DFT results

Compound, Symmetry, System, Theory, Remark, Result
BaCaZn, -, "(110)-oriented film, with a thickness of about 11 Å", HISS, -, density of states within about 0.2 eV of the Fermi level 0.809 states/eV per atom
Sc7Ge2Te2, "Imm2, No. 44", "(010)-oriented surface, film 6.9 angstroms in thickness", optB88-vdW, -, density of states within about 0.2 eV of the Fermi level 1.365 states/eV per atom
Ru2Si, -, "(010)-oriented film, ca. 8 Å thick, outermost ruthenium exchanged for palladium", HSE, -, density of states within about 0.2 eV of the Fermi level 0.359 states/eV per atom
B1 yttrium monoselenide, -, "(001)-oriented surface, film 14.2 angstroms in thickness", r²SCAN+rVV10, -, density of states within about 0.2 eV of the Fermi level 0.395 states/eV per atom
VSn2, P6422, "(0001) surface, 12.1 Å film", GGA-PBEsol, doubtful, density of states within about 0.2 eV of the Fermi level 0.883 states/eV per atom; spin polarisation near the Fermi level 10.05 %; largest spin moment on one atom 2.245 μB
Mg4Pt2Ga3, -, "(100)-oriented film, thickness t ≈ 14 Å (ordered-cell indices)", r²SCAN, -, density of states within about 0.2 eV of the Fermi level 0.252 states/eV per atom
LaIr4Ge6, I-42m, "(001) surface, 8.9 Å film", r²SCAN+SOC, -, density of states within about 0.2 eV of the Fermi level 0.408 states/eV per atom
MgY2Sc, "P4/mmm, No. 123", -, HSE12, -, density of states within about 0.2 eV of the Fermi level 0.783 states/eV per atom; mean Fermi velocity 3.567 10⁵ m/s